crystal & symmetry & theory & elastic constant C44 [GPa] & Poisson's ratio (Hill average) & Vickers hardness (empirical estimate) [GPa] & longitudinal speed of sound in a polycrystal [km/s] & transverse speed of sound in a polycrystal [km/s] & elastic Debye temperature [K] \\
\hline
SnSi$_4$C$_5$ & #119 & PET-OMAD-S (machine-learned potential) & 174.9 & 0.202 & 22.00 & 9.562 & 5.844 & 855.4 \\